DFT results

HSE06 run on InBiTa₂O₈ (indium bismuth tantalum oxide) [P-1], +1.6% (001) biaxial strain, out-of-plane dimension fixed (remark: without LO-TO splitting) finished: top optical phonon = 879 cm-1
SevenNet-0+D3(BJ) (machine-learned potential) run on SnBr₂I₂ [C2/c], under an applied pressure of 3 GPa finished: volume = 33.5 Å³/atom